| crystal | system | theory | remark | result |
|---|---|---|---|---|
| isolated slab of 6 cation layers cleaved from bulk rutile GeO2 (P42/mnm) along the (101) plane | 2×1 cell (46 Å²), 2 O on each side, each exchanged for 2 F | r²SCAN+rVV10 | not checked against measurements | surface energy (mean of both faces, relative to the crystal and free HF and H2O at 0 K) 0.81 J/m2; energy relative to the bulk rutile (P42/mnm) phase and free HF and H2O at 0 K 195.1 meV per cation; energy change from the bare film (per O replaced by 2 F, taking up HF and giving off H2O, negative if favorable) -1.814 eV; magnitude of the difference between its faces' vacuum levels 0.00 eV; change in ionisation energy from the bare film (from the bulk band edge, mean of both faces) 1.37 eV |
| anatase TiO2/ZrO2 (001) superlattice | alternating 5 and 1 cation layers, zero stress, C2, axes of the ideal anatase cell, a ≤ b | r²SCAN+rVV10 | not checked against measurements | lattice constant a 3.811 Å; lattice constant b 3.811 Å; lattice constant c 9.734 Å; volume per formula unit 35.35 Å³; largest deviation of a cell angle from 90° 0.1 degrees |